DFT results

- cubic AlAs(110)/trigonal GeO₂(101̄0) junction: r²SCAN+rVV10 shortest distance across 1.68 Å, interface dipole -1.12 eV
- VPd₂/GaN(101̄0) interface: r²SCAN with HSE06 band edges (remark: this method failed its lab check) electron barrier 0.61 eV, hole barrier 2.54 eV
- rhombohedral RhF₃(0001)/hexagonal BN(0001) junction: r²SCAN+rVV10 work of separation 0.45 J/m², shortest distance across 2.20 Å, interface dipole 3.48 eV
- cubic CoAl₂O₄(100) on rock-salt LiF(100): r²SCAN+rVV10 with HSE06 band edges valence offset (film less substrate) 2.03 eV, conduction offset (film less substrate) -4.73 eV